Calculated properties

- Sb2Se2S (R3m): HSE06 + spin-orbit coupling undoped Seebeck coefficient (300 K) -295 μV/K, undoped Seebeck coefficient (600 K) -94 μV/K, undoped Seebeck coefficient (900 K) -40 μV/K
- monoclinic In₆Se₇ (#11): r²SCAN+rVV10 mean phonon frequency 117 cm-1, Debye temperature of the mean phonon frequency 224 K, widest phonon gap 0 cm-1, zero point energy 21.7 meV/atom, isochoric specific heat at 298 K 0.253 J/(g K)